First-principles data

Calculations on C at the Σ9 (221)[1-10] symmetric tilt grain boundary in fcc Cu (most stable interstitial site, one solute atom per 0.77 nm²) with r²SCAN (remark: this method missed its lab check) yield an E_seg vs. interstitial solute in bulk Cu (E_seg < 0: segregation favored) of -0.70 eV.
Calculations on O at the Cu(111)/TiN(111) coincidence interface with N-terminated TiN (one solute atom per 0.66 nm², matched at 4:3 surface cells, rotated by 30°, TiN strained by -2.4% and -2.4%) with RPBE (remark: not checked against measurements; an idealized interface, with no sites tried inside the TiN) yield a segregation energy at the most stable site, relative to an interstitial site in bulk Cu (negative = favorable segregation) of -0.46 eV.